With HSE06 hybrid DFT, we obtain for the (H<sub>i</sub>–Ti<sub>Hf</sub>) defect complex in ferroelectric orthorhombic hafnia (charge +2, spin 1/2, about C1 symmetry, nucleus: O with 1 Ti at 1.89 Å and 2 Hf at 2.23 to 2.55 Å, 2.23 Å from the atom with the most spin) (remark: the electron may be partly the host's own) a smallest-magnitude principal value of the ¹⁷O hyperfine tensor of 20.5 MHz, a ¹⁷O principal hyperfine coupling constant (middle by magnitude) of 21.1 MHz, a ¹⁷O HFC principal value A<sub>ii</sub> (greatest in magnitude) of -197 MHz and a core-polarization contribution to the ¹⁷O isotropic hyperfine coupling constant of 63.8 MHz.
Calculations on a Ta<sub>i</sub> center in alpha-aluminum oxide (charge 0, spin 1/2, about C1 symmetry, nucleus: O with 4 Al at 1.85 to 2.09 Å, 3.16 Å from the atom with the most spin) with HSE06 hybrid DFT yield a smallest-magnitude principal value of the ¹⁷O hyperfine tensor of -21.1 MHz, a ¹⁷O principal hyperfine coupling constant (middle by magnitude) of -21.4 MHz, a ¹⁷O HFC principal value A<sub>ii</sub> (greatest in magnitude) of -28.2 MHz and a core-polarization contribution to the ¹⁷O isotropic hyperfine coupling constant of 1.19 MHz.